formula	system	functional	La 6s character of the excess-electron orbital in the relaxed anion [%]	La 5d character of the excess-electron orbital in the relaxed anion [%]	contribution from outside the free atoms' occupied shells to the extra electron's orbital in the optimised anion [%]	RMS radius of the excess-electron orbital in the relaxed anion [Å]
gaseous LaH2(OH)	name: dihydrido(hydroxo)lanthanum	ωB97M-V//ωB97X-D3(BJ)	35	27	35	3.0